{"formula": "amorphous SiO2 surface with 4.1 OH groups per nm²", "case": "band of the antisymmetric C-H stretch of CH3 bonded to N (the 3rd highest in wavenumber of 3 such; 2 modes per cell) at the reacting site after the step O-H* + O-Hf(C5H5)(NMe2)2* → (O)2Hf(C5H5)(NMe2)* + HNMe2 (earlier: HfCp(NMe2)3 binds at O-H and loses NMe2 as HNMe2), slab model with a cell area of 1.5 nm²", "xc": "rev-vdW-DF2", "remark": "one small patch, and a learned potential made the glass; the product may have lower forms", "average length of the bonds undergoing the stretching vibration [Å]": 1.107}
{"formula": "adsorbate-free α-Al2O3(0001)", "case": "band of the Al-N stretch of N bonded to Al and two C (mixed with the motion of the slab's own bonds; one mode per cell) at the reacting site after the step SiMe3(NMe2) → SiMe3* + NMe2*, slab model with a cell area of 1.4 nm²", "xc": "r²SCAN+rVV10", "remark": "the product may have lower forms", "average length of the bonds undergoing the stretching vibration [Å]": 1.817, "Cartesian interatomic force constant along the bond [eV/Å²]": 16.1, "share of the assigned vibration in the band [%]": 38}
{"formula": "hydroxylated m-HfO2(-111) surface (OH coverage: 2.3 nm⁻² terminal, 2.3 nm⁻² bridging)", "case": "band of the symmetric C-H stretch of CH3 bonded to Si (3 modes per cell) at the reacting site after the step O-H* + SiMe3Cl → O-SiMe3* + HCl, slab model with a cell area of 1.3 nm²", "xc": "PBEsol", "remark": "the product may have lower forms", "average length of the bonds undergoing the stretching vibration [Å]": 1.106}
{"formula": "clean Si0.25Ge0.75(001)-2×1", "case": "band of the Si-H stretch of SiH bonded to two Ge and Si (one mode per cell) at the reacting site after the step SiH2Cl2(g) → SiHCl2* + H* (at the two atoms of one dimer (bare Si and bare Si)), slab model with a cell area of 2.5 nm²", "xc": "PBEsol", "remark": "the product may have lower forms", "average length of the bonds undergoing the stretching vibration [Å]": 1.508}
{"formula": "otherwise H-covered Si(001)-2×1", "case": "band of the antisymmetric Ge-H stretch of GeH3 bonded to Ge (2 modes per cell) at the reacting site before the step GeH3* → GeH* + H2(g) (at the two atoms of one dimer (Ge-GeH3 and Ge-H)), 2.4 nm² cell", "xc": "r²SCAN+rVV10", "average length of the bonds undergoing the stretching vibration [Å]": 1.529, "Cartesian interatomic force constant along the bond [eV/Å²]": 15.8}
{"formula": "hydrogen-covered (0001) face of 4H-SiC with bilayer-height steps", "case": "band of the Si-H stretch of SiH bonded to three C (one mode per cell) at the reacting site before the step H* + H* → H2(g) (at an atom of a step's edge and the lower terrace's nearest (C-H and Si-H); with very narrow terraces), slab model with a cell area of 2.6 nm²", "xc": "rev-vdW-DF2", "average length of the bonds undergoing the stretching vibration [Å]": 1.504}
{"formula": "β-Si3N4(0001) with 6.0 NH2 and 6.0 NH per nm²", "case": "band of the symmetric N-H stretch of weakly hydrogen-bonded NH2 bonded to Si (4 modes per cell) at the reacting site after the step N-H* + MoF6 → N-MoF5* + HF, 1.5 nm² cell", "xc": "rev-vdW-DF2", "remark": "the product may have lower forms", "average length of the bonds undergoing the stretching vibration [Å]": 1.022}
{"formula": "hydroxylated MgO(111), with 13.1 bridging OH per nm²", "case": "band of the symmetric Mo-O stretch of O bonded to Mo (one mode per cell) at the reacting site after the step O-H* + MoO2Cl2 → O-MoO2Cl* + HCl, 0.9 nm² cell", "xc": "PBEsol", "remark": "the product may have lower forms", "average length of the bonds undergoing the stretching vibration [Å]": 1.710}
{"formula": "clean Si0.75Ge0.25(001)-2×1", "case": "band of the Si-Si stretch of SiH bonded to two Cl and Si (mixed with the motion of the slab's own bonds; symmetric Si-Cl stretch of Cl bonded to Si; one mode per cell) at the reacting site after the step SiH2Cl2(g) → SiHCl2* + H* (at the two atoms of one dimer (bare Si and bare Si)), 2.4 nm² cell", "xc": "rev-vdW-DF2", "remark": "the product may have lower forms", "average length of the bonds undergoing the stretching vibration [Å]": 2.329}
{"formula": "TiN(111), with a full layer of NH in the places of the next N", "case": "band of the antisymmetric Ti-N stretch of NH bonded to three Ti (mixed with the skeletal bend at NH bonded to three Ti; 6 modes per cell), slab model with a cell area of 0.9 nm²", "xc": "PBEsol", "remark": "an idealized termination", "average length of the bonds undergoing the stretching vibration [Å]": 2.032}
{"formula": "otherwise H-covered Ge(110)", "case": "band of the Ge-P stretch of PH2 bonded to Ge (mixed with the motion of the slab's own bonds; one mode per cell) at the reacting site after the step PH3(g) → PH2* + H* (at two bonded surface atoms (bare Ge and bare Ge)), 1.4 nm² cell", "xc": "PBEsol", "remark": "the product may have lower forms", "average length of the bonds undergoing the stretching vibration [Å]": 2.339}
{"formula": "Si0.5Ge0.5(100)-(2×1), with one H on each dimer atom", "case": "band of the symmetric N-C stretch of CH3 bonded to N (mixed with the rock of CH3 bonded to N; 3 modes per cell) at the reacting site after the step Si-H* + Hf(NMe2)4 → Si-Hf(NMe2)3* + HNMe2, 1.2 nm² cell", "xc": "r²SCAN+rVV10", "remark": "one random arrangement of the alloy; the product may have lower forms", "average length of the bonds undergoing the stretching vibration [Å]": 1.450, "Cartesian interatomic force constant along the bond [eV/Å²]": 20.1, "share of the assigned vibration in the band [%]": 52}
{"formula": "(NH2 + H)/AlN(10-10) at full coverage (one NH2 atop each surface Al, one H atop each surface N)", "case": "band of the antisymmetric N-H stretch of NH2 bonded to Al (one mode per cell) at the reacting site after the step N-H* + Hf(NEtMe)4 → N-Hf(NEtMe)3* + HNEtMe, slab model with a cell area of 0.9 nm²", "xc": "rev-vdW-DF2", "remark": "the product may have lower forms", "average length of the bonds undergoing the stretching vibration [Å]": 1.021}